DFT results

| formula | symmetry | case | theory | remark | conduction-band effective mass [mₑ] | experimental value |
|---|---|---|---|---|---|---|
| Kr | #194 | at 4 GPa | r²SCAN+D3(BJ) | - | 0.37 | Kr (solid, Fm-3m) at ambient pressure: electron mass = 0.5 m_e (from Wannier series of methyl iodide impurity, impurity absorption spectra) |
| C28H12F4N4O2S2 | #2 | - | r²SCAN+D4 | doubtful | 1.88 | - |
| InHgBr4 | #2 | on the lattice of HgGaBr4 | DFT-LDA | - | 0.66 | - |
| Zn3NaKO4 | #8 | - | optB88-vdW | - | 0.27 | - |
| BiSeI | #11 | +0.5% biaxial strain in the (100) plane | mBEEF | - | 0.28 | - |
| Li5HF4 | #166 | +4.5% biaxial strain in the (0001) plane | DFT-LDA | - | 0.76 | - |
| C6H8N10O10 | #2 | - | HISS | - | 4.18 | - |
| PtLa4O8 | #65 | at 3 GPa | HSE | - | 0.51 | - |